GaCl2I (C2/m, no. 12); CAM-B3LYP; theoretical VBM–CBM gap 6.81 eV
GaAl4N2As3 (I-4m2, no. 119), same cell size and shape as GaAl4N2P3; HSE06; theoretical VBM–CBM gap 0.00 eV
GeSb2S4 (R-3m, no. 166), -2% isotropic strain within the (0001) plane; r2SCAN+rVV10; theoretical VBM–CBM gap 0.60 eV
Ca6SeTe5 (C2/m, no. 12); r2SCAN+D3(BJ)-ATM; theoretical VBM–CBM gap 1.94 eV
YTiAl4 (F-43m); HISS; theoretical VBM–CBM gap 0.00 eV
ordered AlSe0.25S0.75 (Cm, no. 8); M06-SX; theoretical VBM–CBM gap 2.15 eV
Mg3Y6Cu2Ni (Cmmm, no. 65); WC; theoretical VBM–CBM gap 0.00 eV
TiS2 (Pbcn, no. 60); PBEsol+DMFT; theoretical VBM–CBM gap 0.71 eV; vs expt.: TiS2 (C6, P-3m1): optical gap 0.7 eV (298 K, Ti1+xS2, x near 0)